Calculated properties

When rock-salt LiI (110) (slab thickness = 4.2 Å) is calculated with sX-LDA, the ionization energy is 6.73 eV. As measured, LiI (Fm-3m) has an ionisation energy of 7.3 eV (photoemission threshold).
We ran HSE06 on ZnCd3S2Se2 (010) in Amm2 (slab thickness = 5.3 Å) and found that its ionization energy is 5.41 eV.
When a (010)-oriented film of TlLi2Cl3 (thickness ≈ 8 Å, indices referred to the ordered cell, Cs substituted for the outermost Tl) is calculated with PBEsol, the ionization energy is 5.76 eV.
When AgNaC2 (110) in P4/mmm (slab thickness = 10.5 Å) is calculated with PBEsol+D3(BJ), the ionization energy is 5.47 eV.
We ran LDA on a free-standing 2D crystal of lizardite-1T (Mg3H4Si2O9) (thickness 1 layer) (remark: doubtful) and found that its ionization energy is 4.52 eV.
We ran PBEsol on MnBa2B2O6 (010) in C2/m (slab thickness = 8.0 Å) (remark: not the ground state) and found that its ionization energy is 3.81 eV.
We ran HSEsol on the (101) surface of Ra2TeH2 in I4/mmm (8.5 Å film) and found that its ionization energy is 3.16 eV.
We ran r²SCAN+D3(BJ) on a free-standing 2D crystal of AgS2 in Fmmm (thickness 1 layer) and found that its ionization energy is 5.75 eV.
When HfMgAs2 (11-20) in R-3m (slab thickness = 11.4 Å) is calculated with r²SCAN+D3(BJ), the ionization energy is 4.41 eV.
When CoCsF3 (11-20) in P63/mmc (slab thickness = 6.2 Å) is calculated with r²SCAN+SOC, the ionization energy is 4.24 eV.
We ran HSE06 on AuMgP (11-20) in P3m1 (slab thickness = 10.3 Å) (remark: doubtful: this k-mesh is coarse for a metal) and found that its ionization energy is 5.11 eV.
We ran r²SCAN on CuScSrTe3 (110) in Cmcm (slab thickness = 12.1 Å) and found that its ionization energy is 4.60 eV.